Calculated properties

monoclinic HfO$_{4}$W (C2/m) by r²SCAN → mean distance from Hf to its 6 nearest neighbours 2.095 Å
(110) tetragonal Cu$_{4}$RhZn$_{5}$ surface (P4/mmm), film thickness 6.3 Å by r2SCAN+SOC (remark: doubtful: it includes the strain energy of another functional's geometry) → surface energy 1.40 J/m²
4Hb-S$_{2}$Ta, Te at the S position (site 1 of 2), 1 out of 24 by r2SCAN+D3(BJ)-ATM → substitution energy 1.45 eV
ScMnSi (P4/nmm), (100) surface, 7.5 Å film by GGA-PBEsol → density of states within about 0.2 eV of the Fermi level 1.014 states/eV per atom, spin polarisation near the Fermi level -11.79 %, largest spin moment on one atom 2.541 μB
rhombohedral C$_{5}$Nb$_{2}$Ti$_{3}$ (R$\bar{3}$m), neutral C-site vacancy (site 3 of 3), 40-atom supercell, referenced to the pure elements by HSE (remark: doubtful: it includes the strain energy of another functional's geometry) → formation energy 0.82 eV
triclinic C$_{2}$N$_{5}$Zr$_{7}$ (P$\bar{1}$), neutral N-site vacancy (site 1 of 3), supercell size: 28 atoms by optB88-vdW → density of states within about 0.4 eV of the Fermi level 0.303 states/eV per atom
ScBiO3 (P21/c) by HSE → shortest distance between two atoms 2.043 Å
orthorhombic Ba$_{2}$BiHgSb (Cmc2$_{1}$) by GGA-PBEsol → formation energy -0.82 eV per atom
cubic Hf$_{3}$N$_{4}$, Ti at the Hf position, 1 out of 12 by MS0 (remark: doubtful: it includes the strain energy of another functional's geometry) → substitution energy 0.82 eV
KRb3Ge2I8 (Amm2, no. 38) by GGA-PBEsol (remark: doubtful: it relaxed to a cell whose proportions differ from the given one's by over 8%) → hole mass (harmonic mean over directions) 0.113 m_e, energy of mixing from Rb2GeI4 and K2GeI4 in the I4/mmm structure 0.490 meV/atom
ZrTi4VN6 (P1) by GGA-PBEsol → density of states within about 0.4 eV of the Fermi level 0.448 states/eV per atom
triclinic Cs$_{3}$Hg$_{4}$Rb (P1) by HSE12s+SOC → density of states within about 0.4 eV of the Fermi level 0.619 states/eV per atom
HfS$_{6}$Sn$_{2}$, Bi at the Sn position in a sheet, 1 out of 8 by sX-LDA → ionization potential 7.13 eV
Y2Co2Zn (P4/mbm), Ag substituting for Zn, 1 in 6 by r²SCAN → density of states within about 0.4 eV of the Fermi level 0.889 states/eV per atom
ZrGa2 (Cmmm), (010) surface, 12.8 Å film by r²SCAN → surface energy 1.26 J/m²
Ca2Pt3PdAl4 (P-4m2), Au substituting for Pt (4-fold site), 1 in 12 by WC (remark: doubtful: it includes the strain energy of another functional's geometry) → substitution energy 0.89 eV